Calculated properties

Si dangling bond (backed by three Si) with added OH near the interface of HfO2 on Si(001), distance from interface 1 0.6 Å, within Si, upper (001) face adjoining HfO2; DFT-r2SCAN (remark: one site in one model; this method missed its lab check); O–H separation at charge state 0 0.998 Å; O-H stretch harmonic vibrational frequency in the 0 charge state 2970 cm^-1; anharmonic O–H stretch-mode frequency at charge state 0 2546 cm^-1; harmonic O–deuterium stretch wavenumber, q = 0 2162 cm^-1; anharmonic ν(O-D), q = 0 1941 cm^-1
Si0.5Ge0.5(001) 2×1, Cl-covered, strained to Si, −2.0%, reaction SiH4(g) + Cl* → H* + SiH3Cl(g) (exchange with a surface group; the two bonds swap partners) at a surface Si atom, in-plane supercell area 2.36 nm²; transition-state theory on r²SCAN+rVV10 (remark: not checked against measurements; one random arrangement of the alloy); log10(rate/s⁻¹) per free site from the gas at 1 Torr, 400 °C -7.8; log10(rate/s⁻¹) per free site from the gas at 1 Torr, 600 °C -5.3; log10(rate/s⁻¹) per free site from the gas at 1 Torr, 800 °C -3.7; log10(rate/s⁻¹) per free site from the gas at 1 Torr, 1000 °C -2.5
gaseous Ir(SiH3)(CO)2⁺, cation of: dicarbonyl(silyl)iridium; ωB97M-V//ωB97X-D3(BJ); spin degeneracy of the electronic ground state 2
amorphous InGaZnO4 (cooled at 270 K/ps), O atom (of a hydroxyl; neighbours Ga at 1.91 Å (which has 3 O), In at 2.31 Å (6 O), In at 2.44 Å (5 O); H at 1.016 Å; 1.02 Å from the defect) at interstitial H (charge -1; as a hydroxyl; nearest metals Ga at 2.3 Å, Ga at 2.6 Å, In at 2.9 Å, Ga at 2.9 Å and Zn at 3.0 Å); DFT-r2SCAN (remark: not checked against measurements; a learned potential made the glass; metals trap two of the electrons, and in HSE06 such forms are almost never as stable as charge +1; includes a lasting rearrangement of the glass; without the cell's charged background, about 0.2 eV higher per unit of positive charge; with the core hole its sign may differ); initial-state O 1s core-level binding energy shift relative to the O average in the defect-free film 0.58 eV; O 1s binding energy shift without final-state effects, relative to the same atom in the absence of the defect 0.19 eV